At the RPBE level, As-doped Σ7 (321)[-111] symmetric tilt grain boundary in bcc Mo (0.93 nm² per solute atom) (remark: the same calculation in r2SCAN missed its lab check) shows an impurity segregation energy from substitutional solution in bulk molybdenum, energetically most favourable site (negative if bound) of -1.13 eV.
According to PBEsol, the Ru-decorated Mo(110)–bcc Ta(110) coincidence interface (one solute per 0.63 nm² of interface, lattice-matched at 9:8 surface cells with a 19.5° twist, mismatch strain of 1.1% and 1.1% taken up by Ta) (remark: not checked against measurements; an idealized interface, with no sites tried inside the Ta; an atom of the conductor has entered the other material) has an impurity segregation energy from substitutional solution in bulk molybdenum, energetically most favourable site (negative if bound) of -1.19 eV.
According to r2SCAN, Be at the coincidence-site interface joining Mo(001) to TiN(001) (solute replacing Mo, d = 1.8 Å from the interface plane, solute density 1/0.79 nm⁻², coincidence cell 8:9, twist 45°, ε(TiN) = -0.7%, -0.7%) (remark: not checked against measurements; an idealized interface, with no sites tried inside the TiN) has a solute binding energy relative to a substitutional site in bulk Mo, negative if bound of -2.11 eV.
At the PBEsol level, Ag at the Mo/SiO2 coincidence phase boundary, (110) plane of Mo against the O-terminated (0001) plane of α-quartz SiO2 (1 solute per 1.19 nm², 17:6 surface unit cell match, twist angle 4.7°, SiO2 strain -0.9% and -4.3%) (remark: not checked against measurements; an idealized interface, with no sites tried inside the SiO2; the partner has distorted) shows an impurity segregation energy from substitutional solution in bulk molybdenum, energetically most favourable site (negative if bound) of -1.77 eV.